According to HSE06, KRbCdCl2Br2 (space group Cmcm, no. 63) has a density of 3.329 g/cm³, a mean distance to the nearest neighbour of 2.880 Å, a lattice constant a of 7.456 Å, a lattice constant b of 16.78 Å, a lattice constant c of 7.459 Å and a mean distance from Rb to its 9 nearest neighbours of 3.598 Å.
According to r2SCAN, a neutral missing Ca atom (V_Ca) in SrCaAg2 (space group Pmma, no. 51) (supercell size: 32 atoms) has a density of states within about 0.4 eV of the Fermi level of 0.531 states/eV per atom.
According to HSE06, a (100)-oriented surface of Hf2CoSn (space group P21/m, no. 11) (5.4 Å thick layer) has a density of states within about 0.2 eV of the Fermi level of 0.509 states/eV per atom.
At the r2SCAN level, Ni3Pt3Al2 (space group Fmmm, no. 69) shows a density of states within about 0.4 eV of the Fermi level of 0.523 states/eV per atom, a spin polarisation near the Fermi level of -49.87 %, a shear modulus (Hill average) of 108.0 GPa, a Young's modulus (Hill average) of 278.3 GPa, a largest spin moment on one atom of 0.590 μB and a Poisson's ratio (Hill average) of 0.289.
At the r2SCAN level, a (001)-oriented surface of VCuAl (space group P4/nmm, no. 129) (8.4 Å thick layer) shows a mean distance to the nearest neighbour of 2.469 Å, a distance between the film's outermost nuclei of 6.809 Å and a shortest distance between two atoms of 2.442 Å.
According to PBEsol, a (001)-oriented surface of Nb2Ru (space group I4/mmm, no. 139) (14.4 Å thick layer) has a surface energy of 3.3 J/m2.
According to DD-r2SCANH, Se incorporated on the S sublattice (Se_S) in calcium sulfate (CaSO4) (space group P6422, no. 181) (1 out of 6) has a computed widest gap near the Fermi level of 9.635 eV and a computed gap between filled and empty levels of 9.635 eV.
According to HSE06, a (110)-oriented surface of Sr2PdAg (space group Fm-3m, no. 225) (13.2 Å thick layer) (remark: doubtful: it includes the strain energy of another functional's geometry) has a surface energy of 0.5 J/m2.
According to OFR2, Ca3ZrPd4 (space group P4/mmm) has a density of states within about 0.4 eV of the Fermi level of 0.484 states/eV per atom.
According to r2SCAN+rVV10, a (100)-oriented surface of ScRh2Si2 (space group I4/mmm, no. 139) (7.9 Å thick layer) has a density of states within about 0.2 eV of the Fermi level of 0.483 states/eV per atom.
According to rMS-RPBEl, In incorporated on the Ge sublattice (In_Ge) (site 1 of 3) in Ca2Ir3NiGe4 (space group C222, no. 21) (1 out of 12) has a density of states within about 0.4 eV of the Fermi level of 0.532 states/eV per atom.
At the optB88-vdW level, a neutral missing Cd atom (V_Cd) (site 1 of 3) in Cd5ZnSe5Te (space group P3, no. 143) (relative to the pure elements, supercell of 36 atoms) (remark: doubtful: it includes the strain energy of another functional's geometry) shows a formation energy of 2.5 eV.
At the HSE06 level, a (11-20)-oriented surface of LaPd2Ga (space group R-3m, no. 166) (8.8 Å thick layer) shows a density of states within about 0.2 eV of the Fermi level of 0.563 states/eV per atom.
At the r2SCAN level, a (110)-oriented surface of CsCl-type AgCd (14.1 Å thick layer) shows a surface energy of 0.8 J/m2.
According to vdW-DF2, Br incorporated on the Se sublattice (Br_Se) in Hf2SnS5Se (space group P3m1, no. 156) (1 out of 4) (remark: doubtful: it includes the strain energy of another functional's geometry) has a substitution energy of -0.1 eV.
At the PBEsol level, a neutral Ba vacancy (3-fold site) in Ba9In4N (space group P-1) (28-atom cell, from the pure elements) shows a formation energy of 1.5 eV.
According to PET-OMat-S (machine-learned potential), CuAg3Hf2P4 (space group Cm, no. 8) has an elastic Debye temperature of 285.7 K.
According to TPSS, Sb substituting for Ni in L12 Ni3Ge (space group Pm-3m) (16.7% Sb) has a density of states within about 0.4 eV of the Fermi level of 0.663 states/eV per atom.
At the HSE06 level, a (100)-oriented surface of tetragonal barium peroxide (space group I4/mmm, no. 139) (3.8 Å thick layer) shows a surface energy of 0.7 J/m2.
According to r2SCAN, a (001)-oriented surface of cesium bromodiiodide (CsI2Br) (space group Pnma, no. 62) (9.7 Å thick layer) has a mean distance to the nearest neighbour of 3.047 Å, a distance between the film's outermost nuclei of 9.725 Å and a shortest distance between two atoms of 2.789 Å.
At the TASK level, a (100)-oriented surface of CsRbPdSe2 (space group Imm2, no. 44) (15.3 Å thick layer) shows an electron affinity of 1.9 eV.
According to r2SCAN+rVV10, ZrPd14Au (space group P4/mmm, no. 123) has a density of states within about 0.4 eV of the Fermi level of 1.131 states/eV per atom.
At the PET-MAD-S 1.6+D3(BJ) (machine-learned potential) level, Pb incorporated on the Al sublattice (Pb_Al) in In2AlBP4 (space group Amm2, no. 38) (1 out of 4) shows a substitution energy of 2.4 eV.
According to HSE06, a (110)-oriented surface of Mg2ZrRh (space group P4mm, no. 99) (6.9 Å thick layer) (remark: doubtful: it includes the strain energy of another functional's geometry) has a surface energy of 1.2 J/m2.